{"compound": "rock-salt GaN co-doped with 4.17 at.% Li and 8.33 at.% Si (cation basis)", "system": "stress-free, Ga42Si4Li2N48 SQS supercell, one configuration", "method": "r2SCAN+rVV10", "average AIM (Bader) charge of Ga [e]": 1.76, "average AIM (Bader) charge of Li [e]": 0.89, "average AIM (Bader) charge of Si [e]": 3.11, "average AIM (Bader) charge of N [e]": -1.83}
{"compound": "zinc blende GaN co-doped with 4.17% Be and 4.17% Sn on the cation sites", "system": "stress-free, Ga44Be2Sn2N48 SQS supercell, one configuration", "method": "r2SCAN+rVV10", "average AIM (Bader) charge of Ga [e]": 1.65, "average AIM (Bader) charge of Sn [e]": 2.02, "average AIM (Bader) charge of Be [e]": 1.73, "average AIM (Bader) charge of N [e]": -1.67}